DFT results

compound, space group, method, remark, result
orthorhombic SrNiIn4, Cmcm, r2SCAN+rVV10, -, elongation of the equilibrium crystal shape 1.01; Wulff shape flatness 1; largest {hkl} Wulff area fraction 32 %; weighted surface energy of the Wulff shape 0.98 J/m²; formation energy of a 5-nanometer particle -0.228 eV atom⁻¹; sphericity of the equilibrium crystal shape 0.96
defect chalcopyrite cadmium indium telluride, -, r2SCAN+rVV10, -, elongation of the equilibrium crystal shape 1.07; Wulff shape flatness 1; largest {hkl} Wulff area fraction 46 %; weighted surface energy of the Wulff shape 0.49 J/m²; formation energy of a 5-nanometer particle -0.338 eV atom⁻¹; sphericity of the equilibrium crystal shape 0.95
LiEu2Mg, P4/mmm, r2SCAN+rVV10, -, elongation of the equilibrium crystal shape 1; Wulff shape flatness 1.14; weighted surface energy of the Wulff shape 0.658 J/m²; formation energy of a 5-nanometer particle 0.147 eV atom⁻¹; sphericity of the equilibrium crystal shape 0.96
InMo3Te3, P63/m, r2SCAN+rVV10, -, elongation of the equilibrium crystal shape 4.07; Wulff shape flatness 1; weighted surface energy of the Wulff shape 0.355 J/m²; formation energy of a 5-nanometer particle -0.190 eV atom⁻¹; sphericity of the equilibrium crystal shape 0.75
tetragonal ordered In0.75Ga0.25P, I-42m, r2SCAN+rVV10, -, elongation of the equilibrium crystal shape 1; Wulff shape flatness 1; largest {hkl} Wulff area fraction 62 %; weighted surface energy of the Wulff shape 0.89 J/m²; formation energy of a 5-nanometer particle -0.204 eV atom⁻¹; sphericity of the equilibrium crystal shape 0.919
tetragonal SbTe3, P4/mmm, r2SCAN+rVV10, -, elongation of the equilibrium crystal shape 1; Wulff shape flatness 1.254; largest {hkl} Wulff area fraction 37 %; weighted surface energy of the Wulff shape 0.28 J/m²; formation energy of a 5-nanometer particle 0.111 eV atom⁻¹; sphericity of the equilibrium crystal shape 0.96
Hf6N5, C2/m, r²SCAN, -, elongation of the equilibrium crystal shape 1.02; Wulff shape flatness 1.01; largest {hkl} Wulff area fraction 66 %; weighted surface energy of the Wulff shape 1.66 J/m²; formation energy of a 5-nanometer particle -1.546 eV atom⁻¹; sphericity of the equilibrium crystal shape 0.82
La4GeTe3, Cmmm, r2SCAN+rVV10, -, elongation of the equilibrium crystal shape 1.01; Wulff shape flatness 1.01; largest {hkl} Wulff area fraction 66 %; weighted surface energy of the Wulff shape 0.66 J/m²; formation energy of a 5-nanometer particle -1.504 eV atom⁻¹; sphericity of the equilibrium crystal shape 0.81
melilite-type Na2ZnV2O7, -, r²SCAN, -, elongation of the equilibrium crystal shape 1; Wulff shape flatness 2.21; weighted surface energy of the Wulff shape 0.45 J/m²; formation energy of a 5-nanometer particle -2.288 eV atom⁻¹
orthorhombic Ba2WO5, Pnma, r2SCAN+rVV10, -, elongation of the equilibrium crystal shape 1.39; Wulff shape flatness 1.08; largest {hkl} Wulff area fraction 39 %; weighted surface energy of the Wulff shape 0.78 J/m²; formation energy of a 5-nanometer particle -2.917 eV atom⁻¹; sphericity of the equilibrium crystal shape 0.902
GdNiRh, Imma, r²SCAN, -, elongation of the equilibrium crystal shape 1; Wulff shape flatness 1.04; largest {hkl} Wulff area fraction 22 %; weighted surface energy of the Wulff shape 1.651 J/m²; formation energy of a 5-nanometer particle -0.357 eV atom⁻¹; sphericity of the equilibrium crystal shape 0.97
trigonal Ti9C2N4, P-3c1, r²SCAN, -, elongation of the equilibrium crystal shape 1; Wulff shape flatness 1.003; largest {hkl} Wulff area fraction 51 %; weighted surface energy of the Wulff shape 2.31 J/m²; formation energy of a 5-nanometer particle -1.131 eV atom⁻¹; sphericity of the equilibrium crystal shape 0.96
Mn3In2Cl8, C2/m, r2SCAN+U+rVV10, -, elongation of the equilibrium crystal shape 1.106; Wulff shape flatness 2.02; largest {hkl} Wulff area fraction 44 %; weighted surface energy of the Wulff shape 0.18 J/m²; formation energy of a 5-nanometer particle -1.352 eV atom⁻¹; sphericity of the equilibrium crystal shape 0.85
Zr5Sb3, P63/mcm, r2SCAN+rVV10, -, elongation of the equilibrium crystal shape 1; Wulff shape flatness 1.113; largest {hkl} Wulff area fraction 28 %; weighted surface energy of the Wulff shape 1.45 J/m²; formation energy of a 5-nanometer particle -0.544 eV atom⁻¹; sphericity of the equilibrium crystal shape 0.97
CuCrVS4, Imma, r²SCAN, with most of the surface rearranged, elongation of the equilibrium crystal shape 1.04; Wulff shape flatness 1.111; largest {hkl} Wulff area fraction 45 %; weighted surface energy of the Wulff shape 0.68 J/m²; formation energy of a 5-nanometer particle -0.853 eV atom⁻¹
orthorhombic Zr4ON3, Cmmm, r²SCAN, -, elongation of the equilibrium crystal shape 1.02; Wulff shape flatness 1.08; largest {hkl} Wulff area fraction 44 %; weighted surface energy of the Wulff shape 1.644 J/m²; formation energy of a 5-nanometer particle -1.944 eV atom⁻¹; sphericity of the equilibrium crystal shape 0.88
K2AuZn, R3m, r2SCAN+rVV10, -, elongation of the equilibrium crystal shape 1; Wulff shape flatness 2.65; largest {hkl} Wulff area fraction 54 %; weighted surface energy of the Wulff shape 0.23 J/m²; formation energy of a 5-nanometer particle -0.064 eV atom⁻¹; sphericity of the equilibrium crystal shape 0.80
orthorhombic ScPt2In2, Pmmn, r2SCAN+rVV10, -, elongation of the equilibrium crystal shape 1; Wulff shape flatness 1.01; weighted surface energy of the Wulff shape 1.38 J/m²; formation energy of a 5-nanometer particle -0.657 eV atom⁻¹; sphericity of the equilibrium crystal shape 0.95
rhombohedral TaBSe, R-3m, r2SCAN+rVV10, -, elongation of the equilibrium crystal shape 1; Wulff shape flatness 6.08; largest {hkl} Wulff area fraction 74 %; weighted surface energy of the Wulff shape 0.501 J/m²; formation energy of a 5-nanometer particle -0.783 eV atom⁻¹; sphericity of the equilibrium crystal shape 0.57
orthorhombic MnCo2Ga8, Cmmm, r²SCAN, -, elongation of the equilibrium crystal shape 1.13; Wulff shape flatness 1.01; largest {hkl} Wulff area fraction 23 %; weighted surface energy of the Wulff shape 1.16 J/m²; formation energy of a 5-nanometer particle 0.000 eV atom⁻¹; sphericity of the equilibrium crystal shape 0.95
hexagonal Lu2Se, P6_3/mmc, r²SCAN, with most of the surface rearranged, elongation of the equilibrium crystal shape 1.21; Wulff shape flatness 1; largest {hkl} Wulff area fraction 64 %; weighted surface energy of the Wulff shape 0.92 J/m²; formation energy of a 5-nanometer particle -0.987 eV atom⁻¹; sphericity of the equilibrium crystal shape 0.93
orthorhombic UCoNi, Imma, r²SCAN, -, elongation of the equilibrium crystal shape 1.01; Wulff shape flatness 1.08; weighted surface energy of the Wulff shape 1.93 J/m²; formation energy of a 5-nanometer particle 0.068 eV atom⁻¹; sphericity of the equilibrium crystal shape 0.97
hexagonal Sc3Hf2Sb3, P6_3/mcm, r²SCAN, -, elongation of the equilibrium crystal shape 1; Wulff shape flatness 1.01; largest {hkl} Wulff area fraction 38 %; weighted surface energy of the Wulff shape 1.27 J/m²; formation energy of a 5-nanometer particle -0.596 eV atom⁻¹; sphericity of the equilibrium crystal shape 0.96
LiZr2(AsO4)3, R-3c, r2SCAN+rVV10, -, elongation of the equilibrium crystal shape 1; Wulff shape flatness 1.178; largest {hkl} Wulff area fraction 79 %; weighted surface energy of the Wulff shape 0.81 J/m²; formation energy of a 5-nanometer particle -2.172 eV atom⁻¹; sphericity of the equilibrium crystal shape 0.86